Calculated properties

[HSE06] BaSm₂ZnO₅ (Pnma, #62) (remark: 4f levels left out): calculated band gap = 4.58 eV
[HSEsol] Cs₃Sb₇ (R3m, #160): V/N = 49.8 Å^3/atom
[r²SCAN] KGdGeS₄ (P2₁, #4): calculated band gap = 2.77 eV
[r²SCAN] MnCo₂Pt (P4/mmm, #123): E_form = -0.21 eV/atom